First-principles data

Within r²SCAN, GeSiO4 (P21/c) is found to have an electron effective mass of 0.38 electron masses.
cubic strontia (Fm3̄m) (at the lattice parameters of BaO) was studied in r²SCAN, where its electron effective mass equals 0.33 electron masses. Experimentally, unstrained SrO (phase not stated) has an electron mass of 0.54 m_e (600 to 700 K, Hall mobility).
Within GGA-PBEsol, orthorhombic CsCdI₂Br (Fmmm) (remark: doubtful) is found to have an electron effective mass of 0.25 electron masses.
Within GGA-PBE, rhombohedral ScGaAl₂O₆ (R3) (R3-type order, 50% pairs of dissimilar atoms) is found to have an electron effective mass of 0.46 electron masses.
cubic perovskite potassium trifluorozincate was studied in r²SCAN+D4, where its electron effective mass equals 0.46 electron masses.
Within PBE+D3(BJ), AlTaCl8 (P2) (remark: doubtful) is found to have an electron effective mass of 4.24 electron masses.
Within GGA-PBE, hexagonal TiSiC₂ (P6₃mc) is found to have an electron effective mass of 0.37 electron masses.
HfTiO4 (P21/m) was studied in r²SCAN, where its electron effective mass equals 1.52 electron masses.
orthorhombic lithium selenogallate (Ima2) was studied in PBEsol+D3(BJ) (remark: doubtful: the gap is so narrow that the bands may be inverted), where its electron effective mass equals 0.12 electron masses.
Within GGA-PBEsol, MgCdHgSe3 (P3m1) (remark: doubtful: the gap is so narrow that the bands may be inverted) is found to have an electron effective mass of 0.03 electron masses.
Within r²SCAN, trigonal Mg₂ZnO₃ (P3̄m1) (uniaxial [0001] strain of +1.6%, laterally clamped) is found to have an electron effective mass of 0.33 electron masses.
Within optB88-vdW, α-Bi₂SeO₅ (under uniaxial strain of +0.5% in the [001] direction) is found to have an electron effective mass of 0.61 electron masses.
tetragonal CdMgZn₂Se₄ (P4̄2m) (+1.6% (110) biaxial strain) was studied in PBE+D3(BJ), where its electron effective mass equals 0.10 electron masses.
Within GGA-PBEsol, zincospiroffite (Zn₂Te₃O₈) (+1% (001) biaxial strain) is found to have an electron effective mass of 1.18 electron masses.
In2Ga3Al3N8 (Pm) was studied in PBEsol+D3(BJ), where its electron effective mass equals 0.19 electron masses.
Within GGA-PBE, tetragonal Pb₃SnTe₄ (P4/mmm) (+1.2% (001) biaxial strain) is found to have an electron effective mass of 0.13 electron masses.
GeSc4Te7 (P-3m1) was studied in DFT-LDA, where its electron effective mass equals 0.59 electron masses.
cubic boron arsenide (shear strain of +2.25% between the [110] and [001] directions) was studied in r²SCAN (remark: doubtful), where its electron effective mass equals 0.29 electron masses.
trigonal ordered Ga₀.₇₅Al₀.₂₅P (P3m1) (under uniaxial strain of -1% in the [0001] direction) was studied in WC, where its electron effective mass equals 0.17 electron masses.
trigonal KAuBr₂ (P3̄m1) was studied in GGA-PBE, where its electron effective mass equals 0.32 electron masses.
Within GGA-PBEsol, zinc-blende gallium(III) phosphide is found to have an electron effective mass of 0.32 electron masses. Experimentally, it has an electron mass of 0.254 m_e.
cubic ordered Cd₀.₂₅Zn₀.₇₅Se (P4̄3m) was studied in GLLB-SC, where its electron effective mass equals 0.11 electron masses.
HgInGaTe4 (I-4) was studied in GGA-PBEsol, where its electron effective mass equals 0.07 electron masses.
Within GGA-PBEsol, cubic strontium hafnate (Pm3̄m) (under 2 GPa) is found to have an electron effective mass of 0.46 electron masses.
Within WC, cristobalite-type boron phosphate is found to have an electron effective mass of 0.58 electron masses.
monoclinic ordered Sc₀.₆Al₀.₄N (C2/m) was studied in GGA-PBE, where its electron effective mass equals 0.33 electron masses.
orthorhombic MnAl₂Te₄ (Fmm2) (-2.4% (001) biaxial strain, out-of-plane dimension fixed) was studied in GGA-PBE, where its electron effective mass equals 0.57 electron masses.
Within rVV10, monoclinic titanium orthosilicate (P2/c) (under 4 GPa) (remark: doubtful) is found to have an electron effective mass of 2.26 electron masses.
tetragonal PbTi₂SnO₆ (P4/mmm) (under 3 GPa) was studied in r²SCAN (remark: doubtful), where its electron effective mass equals 0.69 electron masses.
trigonal ordered GaP₀.₅As₀.₅ (P3m1) (+3% (0001) biaxial strain) was studied in GGA-PBEsol, where its electron effective mass equals 0.08 electron masses.
orthorhombic silicon dioxide (Ima2) was studied in GLLB-SC, where its electron effective mass equals 0.66 electron masses. Experimentally, SiO2 (amorphous) has an electron mass of 0.5 m_e (film, tunnelling effective mass, thermally grown thin oxide, Fowler-Nordheim tunnelling).
Within DFT-LDA, rhombohedral Zn₂SnGeO₆ (R3) (under uniaxial strain of +2% in the [0001] direction) is found to have an electron effective mass of 0.22 electron masses.